Calculations on a regular silicon-silicon bond with extra nitrogen close to the interface between SiO₂ and Si(001) (model 2) (1.9 Å deep in Si, measured from interface 1) with HISS (remark: one site in one model; the defect moves or rebonds away from this site; not checked against measurements) yield an Eb(N) at constant q = +1 (vs. free N atom, Eb > 0 means bound) of 8.15 eV, an E_bind (isolated N atom reference, EF = E_VBM(Si), > 0 if bound) of 6.83 eV and a BE relative to gas-phase atomic N (EF = (EC + EV)/2 of Si, positive = favorable binding) of 6.12 eV. Calculations on oxygen vacancy with incorporated nitrogen near the interface between amorphous Al₂O₃ and the amorphous InGaZnO₄ beneath it (d_int = 2.4 Å (in a-InGaZnO₄, from interface #1)) with HISS (remark: one site in one model; a nearby site is lower; a lower state of another sort isn't counted; a lower structure may be missing; includes a wider rearrangement of the stack; not checked against measurements) yield an Eb(N) at EF = EV of a-InGaZnO₄ (vs. free N atom, Eb > 0 means bound) of 11.52 eV and a binding energy of N relative to a free N atom (positive if bound), Fermi level at midgap of amorphous InGaZnO₄ of 6.19 eV. Calculations on oxygen vacancy with incorporated nitrogen near the interface between amorphous HfO₂ and the amorphous SiO₂ beneath it (d_int = 5.5 Å (in a-HfO₂, from interface #1)) with DFT-HSE06 (remark: one site in one model; a lower structure may be missing; the passivant doesn't stay bonded at the defect; includes a wider rearrangement of the stack; an unsure charge correction; not checked against measurements) yield an Eb(N) at EF = EV of a-HfO₂ (vs. free N atom, Eb > 0 means bound) of 8.55 eV. Calculations on oxygen vacancy with incorporated nitrogen near the interface between amorphous HfO₂ and the amorphous InGa₃Zn₂O₈ beneath it (d_int = 0.2 Å (in a-HfO₂, from interface #1)) with DFT-HSE06 (remark: one site in one model; includes a wider rearrangement of the stack; a lower structure may be missing; not checked against measurements) yield an Eb(N) at EF = EV of a-InGa₃Zn₂O₈ (vs. free N atom, Eb > 0 means bound) of 10.13 eV and a binding energy of N relative to a free N atom (positive if bound), Fermi level at midgap of amorphous InGa₃Zn₂O₈ of 5.84 eV.